DFT results

crystal	space group	system	theory	remark	result
C (carbon)	Fd-3m	nitrogen–sulfur defect pair (N_C–S_C), charge +2, spin 1/2, about C3v symmetry, nucleus: C with 4 C at 1.53 to 1.55 Å, 3.17 Å from the atom with the most spin, mean of 6 alike	PBEsol on HSE06 geometries	-	isotropic ¹³C hyperfine coupling constant 6.84 MHz; dipolar ¹³C hyperfine coupling constant T (A∥ = a_iso + 2T) 0.81 MHz; net spin within the atom's Voronoi cell 0.005 electrons
4H-silicon carbide	P6_3mc	beryllium incorporated on the silicon sublattice paired with vanadium incorporated on the silicon sublattice, 4H polytype, charge 0, spin 1/2, on the hexagonal site of Si and the quasi-cubic site of Si, about C1 symmetry, nucleus: C with 4 Si at 1.89 to 1.90 Å, 2.97 Å from the atom with the most spin	r2SCAN on HSE06 geometries	in a test radical the isotropic part was over 25% off the all-electron value	isotropic ¹³C hyperfine coupling constant 16.4 MHz; dipolar ¹³C hyperfine coupling constant T (A∥ = a_iso + 2T) 7.55 MHz